transition-state theory on r2SCAN+rVV10 predicts that the reaction Mo(C6H6)2 → C12H11Mo* + H* (by C-H scission, on the surface's metal atoms) at a full inhibitor layer of aniline (bound by aniline → C6H6N* + ½ H2; 4.5 per nm²) on pristine TiN(100) (A = 1.78 nm², P = 10 Pa) (remark: not checked against measurements; a spectator ligand has slipped on or left its metal; other bonds change too; with estimated vibrations) has a log10 of the reverse rate constant in s⁻¹ (250 °C) of 12.2.